PBEsol gives orthorhombic Ba3ZrTi2O9 (space group Pmm2, No. 25) (uniaxial strain ∥ [010]: -2.4%, transverse dimensions constant) (remark: doubtful) a directionally averaged hole effective mass (harmonic mean) of 1.283 mₑ.
PBEsol predicts that trigonal La2O2Se (space group P-3m1, No. 164) (-0.5% (10-10) biaxial strain) has a directionally averaged hole effective mass (harmonic mean) of 0.970 mₑ, a ΔE vs. the undeformed cell of 0.589 meV atom⁻¹ and an average in-plane normal stress (+ tensile, − compressive) of -0.850 GPa.
r²SCAN gives trigonal Sr3MgNb2O9 (space group P-3m1, No. 164) (remark: doubtful) a directionally averaged hole effective mass (harmonic mean) of 1.256 mₑ.
PBEsol predicts that Li2CaTa2O7 (space group I4/mmm) (on the lattice of Li2SrTa2O7) has a directionally averaged hole effective mass (harmonic mean) of 1.614 mₑ.
PBEsol predicts that Rb2KAsF6 (space group Fm-3m) (+1.5% shear strain between [001] and [110]) (remark: doubtful) has a directionally averaged hole effective mass (harmonic mean) of 1.892 mₑ.
PBEsol gives monoclinic SnSi2O6 (space group C2, No. 5) (remark: doubtful) a directionally averaged hole effective mass (harmonic mean) of 3.030 mₑ.
WC predicts that monoclinic Pb4Mg4S7Se (space group Cm, No. 8) has a directionally averaged hole effective mass (harmonic mean) of 0.372 mₑ.
PBE gives rhombohedral Sc5In2N7 (space group R-3m, No. 166) (+0.75% (0001) biaxial strain) a directionally averaged hole effective mass (harmonic mean) of 0.408 mₑ, a ΔE vs. the undeformed cell of 1.690 meV atom⁻¹ and an average in-plane normal stress (+ tensile, − compressive) of 3.193 GPa.
PBEsol predicts that tetragonal KLaTi2O6 (space group P4/mmm, No. 123) (remark: doubtful) has a directionally averaged hole effective mass (harmonic mean) of 1.408 mₑ.
LDA predicts that ZrPtGe (space group F-43m) has a directionally averaged hole effective mass (harmonic mean) of 0.395 mₑ, a Voigt–Reuss–Hill shear modulus of 66.92 GPa, a Hill-averaged Young's modulus of 177.3 GPa, an elastic constant C11 of 235.3 GPa and an elastic constant C12 of 135.1 GPa.
PBEsol gives Cd3Mg4O7 (space group Imm2) a directionally averaged hole effective mass (harmonic mean) of 1.439 mₑ.
PBE predicts that ScAlN2 (space group P3m1) (remark: doubtful) has a directionally averaged hole effective mass (harmonic mean) of 4.707 mₑ.
PBE gives YSc2In2N5 (space group R3m) a directionally averaged hole effective mass (harmonic mean) of 0.428 mₑ.
PBE predicts that ZrSi2O6 (space group C222) (+2% uniaxial strain along [100], other dimensions held) (remark: doubtful) has a directionally averaged hole effective mass (harmonic mean) of 2.442 mₑ.
LDA gives SnGeSe2 (space group Pmc21) (+1.5% biaxial strain in the (001) plane, other dimensions held) a directionally averaged hole effective mass (harmonic mean) of 0.408 mₑ.
PBE predicts that rhombohedral AlInO3 (space group R-3c, No. 167) has a directionally averaged hole effective mass (harmonic mean) of 1.836 mₑ.
r²SCAN gives rhombohedral LuAl3O6 (space group R3, No. 146) (with the lattice vectors of GaAl3O6) a directionally averaged hole effective mass (harmonic mean) of 1.905 mₑ.
PBEsol gives orthorhombic ordered Mg0.4Zn0.6O (space group Imm2, No. 44) (remark: doubtful) a directionally averaged hole effective mass (harmonic mean) of 0.761 mₑ.
PBEsol gives monoclinic ordered GeSe0.5Te0.5 (space group Cm, No. 8) (ε_biax = +2% in the (010) plane, all other strains zero) (remark: doubtful) a directionally averaged hole effective mass (harmonic mean) of 0.108 mₑ.
TPSS predicts that tetragonal ZrPCl (space group P-4m2, No. 115) (P = 1 GPa) has a directionally averaged hole effective mass (harmonic mean) of 0.792 mₑ.
rev-vdW-DF2 gives orthorhombic Li2CdSnS4 (space group Pmn21, No. 31) (+3.6% (001) biaxial strain) a directionally averaged hole effective mass (harmonic mean) of 0.571 mₑ.
WC predicts that cubic Sr2HfPbO6 (space group Fm-3m, No. 225) has a directionally averaged hole effective mass (harmonic mean) of 1.240 mₑ.
PBE predicts that trigonal Mg3Cd2Zn3O8 (space group P3m1, No. 156) (ε_[1-100] = +3%, uniaxial) has a directionally averaged hole effective mass (harmonic mean) of 0.741 mₑ, a ΔE vs. the undeformed cell of 3.718 meV atom⁻¹ and a uniaxial stress (tension positive) of 3.136 GPa.
PBE predicts that tetragonal Ba2SrTi3O9 (space group P4mm, No. 99) (ε_biax = +1.5% in the (100) plane, all other strains zero) has a directionally averaged hole effective mass (harmonic mean) of 1.354 mₑ, a ΔE vs. the undeformed cell of 4.006 meV atom⁻¹ and an average in-plane normal stress (+ tensile, − compressive) of 3.454 GPa.
r²SCAN predicts that triclinic K2Li8TaNbO10 (space group P1, No. 1) has a directionally averaged hole effective mass (harmonic mean) of 2.241 mₑ.
PBEsol gives Si2N2O (space group Cmc21) a directionally averaged hole effective mass (harmonic mean) of 2.376 mₑ.
r2SCAN+D4 gives trigonal CaMg2Sb2 (space group P-3m1, No. 164) a directionally averaged hole effective mass (harmonic mean) of 0.245 mₑ, a Voigt–Reuss–Hill shear modulus of 30.34 GPa, a Hill-averaged Young's modulus of 74.19 GPa, an elastic constant C11 of 88.88 GPa and an elastic constant C12 of 29.99 GPa.
rev-vdW-DF2 predicts that monoclinic ZrSiN2O (space group Cc, No. 9) (with the lattice vectors of GeSiN2O) has a directionally averaged hole effective mass (harmonic mean) of 1.201 mₑ.
PBE gives monoclinic Cu3Sc2AlO6 (space group C2/m, No. 12) (remark: doubtful) a directionally averaged hole effective mass (harmonic mean) of 2.913 mₑ.
r²SCAN gives tetragonal NaBa4Sb3O (space group I4/mcm, No. 140) a directionally averaged hole effective mass (harmonic mean) of 0.730 mₑ.
PBEsol+D3(BJ) predicts that rhombohedral BaCdC2O6 (space group R-3m, No. 166) has a directionally averaged hole effective mass (harmonic mean) of 1.927 mₑ.
LDA predicts that Pb3HfTi2O9 (space group Cm) has a directionally averaged hole effective mass (harmonic mean) of 0.504 mₑ, a Voigt–Reuss–Hill shear modulus of 43.90 GPa, a Hill-averaged Young's modulus of 118.1 GPa, a Voigt-Reuss-Hill Poisson ratio ν_VRH of 0.345 and a speed of sound (longitudinal, polycrystalline) of 4.502 km s⁻¹.